DFT results

At the DFT-r2SCAN level, the (11-20) surface of MgZr3Rh4 [R-3m] (9.1 Å film) shows a density of states within about 0.2 eV of the Fermi level of 0.563 states/eV per atom.
According to TASK, a sheet of TaPdTe5 [Cmcm] (1 layer) has a density of states within about 0.2 eV of the Fermi level of 0.316 states/eV per atom.
According to TM, the (110) surface plane of intermetallic NiAgAl2 [#123] (d_slab = 12.3 Å) has a density of states within about 0.2 eV of the Fermi level of 0.279 states/eV per atom.
At the DFT-PBEsol level, the (001) surface plane of zirconium tantalum carbide ZrTa2C3 [#139] (d_slab = 20.3 Å) shows a density of states within about 0.2 eV of the Fermi level of 0.343 states/eV per atom.
According to DFT (LDA), a nanosheet of Nb2CSSe [#156] (3-layer slab) has a density of states within about 0.2 eV of the Fermi level of 0.236 states/eV per atom.
According to r2SCAN+rVV10, the (11-20) surface plane of intermetallic Ag6Cu [#148] (d_slab = 7.5 Å) (remark: doubtful) has a density of states within about 0.2 eV of the Fermi level of 0.254 states/eV per atom.
According to HISS+SOC, the (101) surface plane of intermetallic NbNi4Al5 [#123] (d_slab = 8.4 Å) has a density of states within about 0.2 eV of the Fermi level of 0.330 states/eV per atom.
At the HISS level, a (101)-oriented film of intermetallic Nb5Ga3 (t ≈ 11 Å, outermost Nb atoms replaced with Hf) shows a density of states within about 0.2 eV of the Fermi level of 0.556 states/eV per atom.